Compound & Space group & Method & Density ρ [g/cc] \\
\hline
Mg$_{5}$CoO$_{6}$ & C2/m, monoclinic & PBE+U & 3.95 \\